Sc2Zr2Se3S3 (space group Pm) was studied in rev-vdW-DF2, where its calculated band gap equals 0.00 eV.
orthorhombic LaSeCl (space group No. 59) was studied in DD-r²SCANH, where its calculated band gap equals 3.73 eV.
monoclinic NiCo₃Rh₈Mo₄ (space group No. 8) was studied in GGA-PBEsol, where its calculated band gap equals 0.00 eV.
Within HSE, La2Y3ScSe9 (space group P3m1) is found to have a calculated band gap of 1.84 eV.
Within MS-PBEl, orthorhombic Al₄Au₃SrBaAs (space group No. 25) is found to have a calculated band gap of 0.00 eV.
In experiments on Ar (fcc, Fm-3m) at ambient pressure, the band gap is 14.2 eV. Within HSE06+D3, body-centered cubic argon (2 GPa) is found to have a calculated band gap of 10.57 eV.
Within HSE, orthorhombic Ni₄PdCoPt₂Si₄ (space group No. 42) is found to have a calculated band gap of 0.00 eV.
Nb2Mo5Co (space group Pmmm) was studied in HSE, where its calculated band gap equals 0.00 eV.
Within HSEsol, pyrite-type GeN₂ (-0.5% biaxial strain parallel to (001)) is found to have a calculated band gap of 3.86 eV.
orthorhombic Al₆NiRhCo₄ (space group No. 44) (under uniaxial strain of -1% in the [001] direction) was studied in HSE, where its calculated band gap equals 0.00 eV.
C10H6Cl2N2S2 (space group P-1) was studied in DD-r²SCANH, where its calculated band gap equals 4.78 eV.
Within GGA-PBEsol, Rh3Pt2Ni (space group C2/m) is found to have a calculated band gap of 0.00 eV.
monoclinic In₂Au₂Pd₃ (space group No. 12) was studied in GGA-PBEsol, where its calculated band gap equals 0.00 eV.
Within PBEsol+DMFT, YCrCo6 (space group P4/mmm) is found to have a calculated band gap of 0.00 eV.
cubic Ir₇Cu (space group No. 225) (-3% biaxial strain parallel to (001)) was studied in HISS+SOC, where its calculated band gap equals 0.00 eV.
Ag2Zn3Al3 (space group R32) was studied in HSEsol, where its calculated band gap equals 0.00 eV.
NiTi2Te4 (space group C2/m) was studied in r²SCAN, where its calculated band gap equals 0.00 eV.
Al2B3P4As (space group R3m) (-1% biaxial strain in the (0001) plane) was studied in HSE, where its calculated band gap equals 0.92 eV.
Within B3PW91, Cu2Tl2SiGeSe8 (space group C2) is found to have a calculated band gap of 1.47 eV.
orthorhombic CaLiCl₃ (space group No. 36) was studied in DD-PBE0, where its calculated band gap equals 8.19 eV.
SrMnZnAs (space group P4/nmm) was studied in GGA-PBEsol, where its calculated band gap equals 0.00 eV.
Within AM05, tetragonal Ni₄CoY₂Si₃ (space group No. 115) (under uniaxial strain of +2% in the [100] direction) is found to have a calculated band gap of 0.00 eV.
Within WC, Hf8Cr (space group I4/mmm) is found to have a calculated band gap of 0.00 eV.
Within LDA, rhombohedral PbNiH₆ (space group No. 166) (-2.4% biaxial strain parallel to (101̄0)) is found to have a calculated band gap of 2.01 eV.